Calculated properties

compound, symmetry, system, method, mean density of states in a window of roughly ±0.4 eV centred on EF [states/eV per atom]
HfRu3C, "Pm-3m, No. 221", -, TM, 0.318
Y2ZrInO, P4/mmm, "neutral Zr-on-Y antisite, 30-atom cell", DFT-PBEsol, 0.712